Formula	Space group	Functional	Result
Co2 Pd1 Zn2	P4/nmm, #129	r²SCAN+DMFT at 600 K with a fixed double counting	magnetic ions' share of the states at the poorer edge of the gap by DMFT, taken as 0 if there is no gap or a wide band sets it 0.00 %
Sr2Sc2O5	Pmma	r²SCAN	volume 14.4 Å³ per atom
Cd4TlBiAs4	P2/m	r²SCAN	formation energy -0.10 eV per atom
molybdenum pentafluoride	C2/m, #12	r²SCAN+U+rVV10	shear modulus 14 GPa; Young's modulus 33 GPa